Simulation summary

Ga5Al3Se8 (P3m1) (-1% biaxial strain in the (0001) plane) was studied in r2SCAN+D3(BJ), where its theoretical lowest direct band-gap energy E$_{dir}$ equals 2.072 eV.
Within DFT (PBE), ordered Ge$_{2.5}$Si$_{0.5}$N$_{4}$ (F$\bar{4}$3m, No. 216) ((111)-plane biaxial strain: +3%) is found to have an average volume per atom of 10.5 Å^3/atom.
Within DFT (PBEsol), HfNbTi$_{2}$O$_{8}$ (Cm, No. 8) ((100)-plane biaxial strain: +0.8%) is found to have an average volume per atom of 13.0 Å^3/atom.
Within DFT (PBE), Nb8Ni2AlSi (P422) (on the lattice of Nb8Ni2SnSi) is found to have a near-Fermi-level density of states (DOS, window half-width ≈ 0.4 eV) of 0.918 states/eV per atom.
Within CHGNet 0.3.0 (machine-learned potential), ordered Hg$_{0.2}$Cd$_{0.4}$Zn$_{0.4}$S (R3m, No. 160) ((0001) plane strained biaxially by +3%, remaining dimensions unchanged) is found to have a strain energy of 11.95 meV atom⁻¹ and an average in-plane stress (tensile positive) of 2.508 GPa.
Ga$_{3}$P$_{2}$As (P3m1, No. 156) ((0001)-plane biaxial strain: +1.6%) was studied in GFN1-xTB (tight binding), where its strain energy equals 4.869 meV atom⁻¹ and its average in-plane stress (tensile positive) equals 2.076 GPa.
MoSSe (P$\bar{6}$m2, No. 187) (+3% uniaxial deformation along [11$\bar{2}$0]) was studied in rev-vdW-DF2, where its ⟨ε$_{⊥}$⟩ equals -0.613 %.
AuTe2I (#51) (+1.5% shear strain between [010] and [100]) was studied in DFT (PBEsol), where its strain energy equals 0.125 meV atom⁻¹ and its shearing stress equals 0.088 GPa.